Computed values

Compound, Space group, System, Theory, Remark, Result
"surface reaction SiH2Cl2* → SiHCl2* + H* on CoSi (100), Co/Si-terminated, carrying 1.9 EtCp per nm² beforehand", -, supercell area of 1.56 nm², harmonic transition-state theory on rev-vdW-DF2, this method missed its lab check on clean surfaces' barriers, "common logarithm of the rate constant of the back reaction in s⁻¹ per site, at 300 °C and unit coverages 12.4; common logarithm of the reaction probability per surface collision from the gas phase at 300 °C, layer blocking not included 0.0"
one In-for-Al substitution 5.7 Å deep in NiAl(100) with Al termination, -, -, BEEF-vdW on rescaled rev-vdW-DF2 geometries, the same calculation in rev-vdW-DF2 missed its lab check on pure metals; the clean slab may be magnetic, substitution energy E_sub with InH3 gas minus 3/2 H2 as the In reservoir and solid Al as the Al reservoir -0.31 eV
pristine β-Si3N4(0001), -, "C atom (bonded to H, 2 C and Ru; one of 7 alike) of intact adsorbed RuCp2, 0.67 nm⁻² coverage", r²SCAN ΔSCF on r²SCAN+rVV10 geometries, "not checked against measurements; the surface is metastable, as it has a lower form; partly dissociated, with a bond stretched by over 18%", "core-level C 1s binding-energy shift (relative to C bonded to H, 2 C and Ru in gaseous RuCp2) 0.75 eV; initial-state part of the C 1s shift (relative to C bonded to H, 2 C and Ru in gaseous RuCp2) 1.92 eV; final-state (screening) part of the C 1s shift (relative to C bonded to H, 2 C and Ru in gaseous RuCp2) -1.17 eV"
a-Ga-Zn-O (cation ratio Ga:Zn = 2:1), -, "O atom (neighbours Ga at 1.86 Å (which has 4 O), Ga at 2.03 Å (4 O), Zn at 2.03 Å (5 O), Zn at 2.07 Å (5 O); 3.77 Å from the defect) at an O vacancy with one H 3.6 Å away (charge -1; as H on metal; the missing O was bonded to 2 Ga and 1 Zn; the metals nearest to the vacant site are Ga at 1.5 Å, Ga at 1.6 Å, Zn at 2.1 Å, Ga at 3.2 Å and Ga at 3.2 Å)", LAK on r²SCAN geometries, "such values missed their lab check; a learned potential made the glass; metals trap two of the electrons; includes a lasting rearrangement of the glass; the sign means little, as η is near 1", oxygen-17 quadrupolar coupling C_Q 2.61 MHz; EFG asymmetry parameter η 0.98
homogeneous gas-phase protolytic reaction between Nb(OH)2Cl3 and H2O producing Nb(OH)3Cl2 and HCl, -, -, ωB97M-V//ωB97X-D3(BJ), this method missed its lab check on activation energies, singlet TS enthalpy relative to isolated reactants (T = 298 K) 2.1 kJ mol⁻¹
hydroxylated α-Al2O3(0001) (15.3 bridging OH/nm²), -, "C atom (in a molecule with no bond to the surface; bonded to 3 H and C; one of 8 alike) of intact adsorbed Hf(NEt2)4, 0.73 nm⁻² coverage", r²SCAN ΔSCF on r²SCAN+rVV10 geometries, "its lab check passed, but had no case like this", binding energy Eb of the carbon 1s level with respect to the vacuum level of the surface without adsorbates (calibrated to one measured line) 289.20 eV
monoclinic HfO2, P21/c, "Sc on Hf's site next to Ta on Hf's site, charge -1, spin 1/2, about C1 symmetry, nucleus: Hf with 7 O at 2.05 to 2.25 Å, 3.44 Å from the atom with the most spin", DD-PBE0 on HSE06 geometries, hardly checked against measurements for such a metal; the isotropic part lacks core polarization, isotropic hyperfine coupling constant of ¹⁷⁷Hf 13.0 MHz; dipolar ¹⁷⁷Hf hyperfine coupling constant T (A∥ = a_iso + 2T) 0.30 MHz
clean Mo(110), -, "band of the C-H stretch of CH3 bonded to Mo and Si (the 3rd highest in wavenumber of 3 such; one mode per cell) at the reacting site after the step SiHMe3 → SiMe3* + H*, 1.1 nm² surface cell", PBEsol, the product may have lower forms, mean length of the bonds involved in the stretch 1.151 Å
silicon, "Fd-3m, cubic", "hafnium replacing silicon at the Shockley partial of 30° character, Burgers vector 1/6⟨112⟩, line along ⟨110⟩, glide plane (111), core structure: glide set, with its core atoms paired along the line, one defect per 15.4 Å of line", HSE06 on r²SCAN geometries, the same calculation in r2SCAN missed its lab check, "dislocation binding energy for a Fermi level 0.16 eV above the valence band maximum, positive if attractive 1.09 eV; dislocation binding energy for a Fermi level 1.11 eV above the valence band maximum, positive if attractive 1.09 eV"
atomic Cl adsorbed on Al-terminated θ-CuAl2(001) precovered with 6.2 C2H5 per nm², -, supercell area of 1.46 nm², r²SCAN+rVV10//rev-vdW-DF2, the same calculation in rev-vdW-DF2 missed its lab check on clean surfaces; the surface itself rearranges; the layer has a lower arrangement that the search missed, "surface binding energy of the adsorbate, Eb (negative if bound) -3.55 eV; ΔΔE_ads vs. clean surface (positive = weaker binding) 0.36 eV"
gas-phase reaction of Rh(hfac)(CO) with H2O to give RhH(hfac)(OH)(CO), -, hfac: hexafluoroacetylacetonate, transition-state theory with Eckart tunneling on r²SCAN-D4//ωB97X-D3(BJ), the same calculation in ωB97M-V missed its lab check on rates; may be far slower at low pressure, log10(k∞/cm³ molecule⁻¹ s⁻¹) at 100 °C -11.3; log10(k∞/cm³ molecule⁻¹ s⁻¹) at 200 °C -11.8; log10(k∞/cm³ molecule⁻¹ s⁻¹) at 300 °C -12.1; log10(k∞/cm³ molecule⁻¹ s⁻¹) at 400 °C -12.3
the aqueous cleavage of the Ge-O bond of Ge(GeH3)2(OH)-OGeH3 (a cluster model of germanium's native oxide) by water, -, "3 further explicit waters, in pure water, direct path with no adduct", r²SCAN-D4/SMD//B3LYP-D4, this method missed its lab check, Gibbs free energy barrier at 25 °C (largest rise from the reactants or any preceding minimum) 80.0 kJ mol⁻¹; lg(k/s⁻¹) per bond from Eyring theory in pure H2O at 25 °C -1.2